First-principles data

RuF5 adsorbed on Al-terminated RuAl(100) precovered with 2.8 CH3CH(CH2)CH3 per nm², 1.07 nm² cell | rev-vdW-DF2 (remark: it may split as it lands) | shortest bond from adsorbate Ru to surface Al 2.72 Å | shortest bond from adsorbate Ru to surface Ru 3.07 Å | shortest bond from adsorbate F to surface Al 1.78 Å | longest Ru-F bond length within the adsorbate 2.10 Å